Simulation summary

We ran ωB97X-D3(BJ) on the gas-phase ligand-exchange reaction InF3 + SiH2Cl2 → InHF2 + SiHCl2F and found that its length of the reacting In–F bond in the first reactant is 1.92 Å, its In-F Mayer BO (reacting bond, reactant 1) is 0.91, its Hirshfeld atomic charge on indium in reactant 1 is 0.99 e, its separation between the Si and H atoms of the second reactant's reacting bond is 1.47 Å, its Mayer bond order (MBO) of the reactive Si–H bond in the second reactant is 0.94 and its net atomic charge of Si in the second reactant from Hirshfeld analysis is 0.35 e.